DFT results

Crystal & Space group & Case & Theory & E_vac − E_CBM [eV] \\
\hline
AgGaGeO4 & I-4, no. 82 & (110)-oriented surface, terminated by O over AgGa, from the bulk band edges & r²SCAN & 5.42 \\